Simulation summary

S on Si's site next to Sn on Si's site in diamond cubic Si in Fd-3m (charge +1, spin 1/2, about C3v symmetry, nucleus: Si with 4 Si at 2.36 Å, 5.86 Å from the atom with the most spin, mean of 6 alike) was studied in hybrid DFT (HSE06) (remark: probably depends on the cell's size; the isotropic part lacks core polarization), where its ²⁹Si A-tensor principal component of least magnitude equals -15.0 MHz, its ²⁹Si principal hyperfine coupling constant (intermediate in magnitude) equals -15.2 MHz and its ²⁹Si principal hyperfine coupling constant of largest magnitude equals -16.6 MHz.